Calculations on KLiRhF6 (space group P312, No. 149) with r2SCAN meta-GGA (remark: doubtful) yield a hole mass (harmonic mean over directions) of 7.464 m_e.
With GGA-PBEsol, we obtain for CuGaSi2O6 (space group R3, No. 146) (remark: doubtful: the gap is so narrow that the bands may be inverted) a hole mass (harmonic mean over directions) of 4.059 m_e.
Calculations on Zn2SiGeP4 (space group I-4, No. 82) with AK13 yield a hole mass (harmonic mean over directions) of 0.383 m_e.
Calculations on Cs2U2O6BrCl (space group Pm) with GGA-PBEsol (remark: doubtful) yield a hole mass (harmonic mean over directions) of 4.856 m_e.